Calculated properties

zinc-blende GaAs [F-43m], interstitial Zn, charge +1, 1 unpaired electron / GGA-PBEsol (remark: from a small supercell, whose images affect the defect strongly) / nearest-neighbor Zn–As distance (4 As atoms) 2.53 Å / Zn–As bond-stretching force constant (4 nearest As neighbours) 3.0 eV/Å² / nearest-neighbor Zn–Ga distance (6 Ga atoms) 2.91 Å / Zn–Ga bond-stretching force constant (6 nearest Ga neighbours) 1.4 eV/Å²